DFT results

PBE predicts that m-hafnia (+0.8% uniaxial strain along [010]) has an electron effective mass m* of 1.35 m_e.
WC gives GeSc2Se2Te2 (I-4m2) (remark: doubtful: the gap is so narrow that the bands may be inverted) an electron effective mass m* of 0.44 m_e.
PBEsol predicts that wurtzite ZnSe (P63mc) (+1.5% biaxial strain in the (0001) plane) has an electron effective mass m* of 0.09 m_e. When unstrained ZnSe (F-43m) is measured, the electron mass is 0.16 m_e (298 K, density-of-states).
GLLB-SC predicts that rhombohedral Hf3Si3N8 (R3, #146) (+2.25% uniaxial strain along [0001]) (remark: doubtful) has an electron effective mass m* of 0.97 m_e.